Computed values

Within r2SCAN, RuNi4Mo in Cmcm, no. 63 is found to have a Mo 4d projected DOS at the Fermi level (states/eV per Mo atom) of 0.59, a Ni 3d projected DOS at the Fermi level (states/eV per Ni atom) of 0.61 and a Ru 4d projected DOS at the Fermi level (states/eV per Ru atom) of 0.95.
MoV2Te6 in C2/m, no. 12 was studied in r2SCAN+rVV10, where its V 3d projected DOS at the Fermi level (states/eV per V atom) equals 0.64, its Mo 4d projected DOS at the Fermi level (states/eV per Mo atom) equals 0.50, its Te 5s projected DOS at the Fermi level (states/eV per Te atom) equals 0.007 and its Te 5p projected DOS at the Fermi level (states/eV per Te atom) equals 0.20.
WSc2B6 in P6/mmm, no. 191 was studied in r2SCAN, where its Sc 3d projected DOS at the Fermi level (states/eV per Sc atom) equals 0.18, its W 5d projected DOS at the Fermi level (states/eV per W atom) equals 0.34 and its B 2p projected DOS at the Fermi level (states/eV per B atom) equals 0.038.
Zr2FePt9 in P4/mmm was studied in r2SCAN, where its Zr 4d projected DOS at the Fermi level (states/eV per Zr atom) equals 0.077, its Fe 3d projected DOS at the Fermi level (states/eV per Fe atom) equals 0.29 and its Pt 5d projected DOS at the Fermi level (states/eV per Pt atom) equals 0.38.
KAu4Sn2 in I-4c2 was studied in r2SCAN, where its Au 5d projected DOS at the Fermi level (states/eV per Au atom) equals 0.087, its Sn 5s projected DOS at the Fermi level (states/eV per Sn atom) equals 0.092 and its Sn 5p projected DOS at the Fermi level (states/eV per Sn atom) equals 0.54.
Within r2SCAN, Zn2PdRh in P4/mmm, no. 123 is found to have a Rh 4d projected DOS at the Fermi level (states/eV per Rh atom) of 0.36, a Pd 4d projected DOS at the Fermi level (states/eV per Pd atom) of 0.087 and a Zn 3d projected DOS at the Fermi level (states/eV per Zn atom) of 0.010.
Within r2SCAN, In4Ag2Sr in Pnma, no. 62 is found to have a Sr 4d projected DOS at the Fermi level (states/eV per Sr atom) of 0.31, an Ag 4d projected DOS at the Fermi level (states/eV per Ag atom) of 0.044, an In 5s projected DOS at the Fermi level (states/eV per In atom) of 0.073 and an In 5p projected DOS at the Fermi level (states/eV per In atom) of 0.33.
Ru8ScY3 in R3m, no. 160 was studied in r2SCAN, where its Y 4d projected DOS at the Fermi level (states/eV per Y atom) equals 0.23, its Sc 3d projected DOS at the Fermi level (states/eV per Sc atom) equals 0.26 and its Ru 4d projected DOS at the Fermi level (states/eV per Ru atom) equals 1.10.
Within r2SCAN, Y2CuGa in Fm-3m is found to have an Y 4d projected DOS at the Fermi level (states/eV per Y atom) of 0.88, a Cu 3d projected DOS at the Fermi level (states/eV per Cu atom) of 0.11, a Ga 4s projected DOS at the Fermi level (states/eV per Ga atom) of 0.034 and a Ga 4p projected DOS at the Fermi level (states/eV per Ga atom) of 0.14.
Within r2SCAN, Pt2NiFe in I4/mmm, no. 139 is found to have a Fe 3d projected DOS at the Fermi level (states/eV per Fe atom) of 0.54, a Ni 3d projected DOS at the Fermi level (states/eV per Ni atom) of 1.69 and a Pt 5d projected DOS at the Fermi level (states/eV per Pt atom) of 0.40.
Within r2SCAN, RhCoZrSi2 in I-4m2, no. 119 is found to have a Zr 4d projected DOS at the Fermi level (states/eV per Zr atom) of 0.66, a Co 3d projected DOS at the Fermi level (states/eV per Co atom) of 0.52, a Rh 4d projected DOS at the Fermi level (states/eV per Rh atom) of 0.26 and a Si 3p projected DOS at the Fermi level (states/eV per Si atom) of 0.12.
Within r2SCAN, Cu5Rh3 in Cmmm, no. 65 is found to have a Rh 4d projected DOS at the Fermi level (states/eV per Rh atom) of 1.41 and a Cu 3d projected DOS at the Fermi level (states/eV per Cu atom) of 0.30.
Zr5GeSb3 in P6_3/mcm, no. 193 was studied in r2SCAN, where its Zr 4d projected DOS at the Fermi level (states/eV per Zr atom) equals 0.72, its Ge 4s projected DOS at the Fermi level (states/eV per Ge atom) equals 0.007, its Ge 4p projected DOS at the Fermi level (states/eV per Ge atom) equals 0.14, its Sb 5s projected DOS at the Fermi level (states/eV per Sb atom) equals 0.012 and its Sb 5p projected DOS at the Fermi level (states/eV per Sb atom) equals 0.11.
Within r2SCAN, Ru2ScSi in Cmcm, no. 63 is found to have a Sc 3d projected DOS at the Fermi level (states/eV per Sc atom) of 0.30, a Ru 4d projected DOS at the Fermi level (states/eV per Ru atom) of 0.59 and a Si 3p projected DOS at the Fermi level (states/eV per Si atom) of 0.20.
Within r2SCAN, Ag10In6Ga in P-31m is found to have an Ag 4d projected DOS at the Fermi level (states/eV per Ag atom) of 0.043, an In 5s projected DOS at the Fermi level (states/eV per In atom) of 0.14, an In 5p projected DOS at the Fermi level (states/eV per In atom) of 0.33, a Ga 4s projected DOS at the Fermi level (states/eV per Ga atom) of 0.23 and a Ga 4p projected DOS at the Fermi level (states/eV per Ga atom) of 0.30.
Within r2SCAN, Pt2PdSr in R-3m, no. 166 is found to have a Sr 4d projected DOS at the Fermi level (states/eV per Sr atom) of 0.11, a Pd 4d projected DOS at the Fermi level (states/eV per Pd atom) of 0.72 and a Pt 5d projected DOS at the Fermi level (states/eV per Pt atom) of 0.73.
Within r2SCAN, TiCr3Ge2C2 in P3m1 is found to have a Ti 3d projected DOS at the Fermi level (states/eV per Ti atom) of 0.59, a Cr 3d projected DOS at the Fermi level (states/eV per Cr atom) of 0.85, a Ge 4s projected DOS at the Fermi level (states/eV per Ge atom) of 0.025, a Ge 4p projected DOS at the Fermi level (states/eV per Ge atom) of 0.29 and a C 2p projected DOS at the Fermi level (states/eV per C atom) of 0.067.
Within r2SCAN, Nb3TiCa3N8 in R-3m, no. 166 is found to have a Ca 3d projected DOS at the Fermi level (states/eV per Ca atom) of 0.14, a Ti 3d projected DOS at the Fermi level (states/eV per Ti atom) of 0.14, a Nb 4d projected DOS at the Fermi level (states/eV per Nb atom) of 0.42 and a N 2p projected DOS at the Fermi level (states/eV per N atom) of 0.071.
Within r2SCAN, Mg2Al in C2/m is found to have an Al 3p projected DOS at the Fermi level (states/eV per Al atom) of 0.39.
Within r2SCAN, In3Cu2Ba in P6/mmm, no. 191 is found to have a Ba 5d projected DOS at the Fermi level (states/eV per Ba atom) of 0.44, a Cu 3d projected DOS at the Fermi level (states/eV per Cu atom) of 0.088, an In 5s projected DOS at the Fermi level (states/eV per In atom) of 0.058 and an In 5p projected DOS at the Fermi level (states/eV per In atom) of 0.38.
Within r2SCAN, Au2Ag7 in P-31m, no. 162 is found to have an Ag 4d projected DOS at the Fermi level (states/eV per Ag atom) of 0.038 and an Au 5d projected DOS at the Fermi level (states/eV per Au atom) of 0.074.
Within r2SCAN, PdV3N in Cmcm, no. 63 is found to have a V 3d projected DOS at the Fermi level (states/eV per V atom) of 0.88, a Pd 4d projected DOS at the Fermi level (states/eV per Pd atom) of 0.33 and a N 2p projected DOS at the Fermi level (states/eV per N atom) of 0.040.
AgNi3Ca2As4 in P-4m2, no. 115 was studied in r2SCAN, where its Ca 3d projected DOS at the Fermi level (states/eV per Ca atom) equals 0.14, its Ni 3d projected DOS at the Fermi level (states/eV per Ni atom) equals 0.51, its Ag 4d projected DOS at the Fermi level (states/eV per Ag atom) equals 0.086, its As 4s projected DOS at the Fermi level (states/eV per As atom) equals 0.028 and its As 4p projected DOS at the Fermi level (states/eV per As atom) equals 0.28.
Within r2SCAN, Co2ZrMg in P4/mmm, no. 123 is found to have a Zr 4d projected DOS at the Fermi level (states/eV per Zr atom) of 0.23 and a Co 3d projected DOS at the Fermi level (states/eV per Co atom) of 0.20.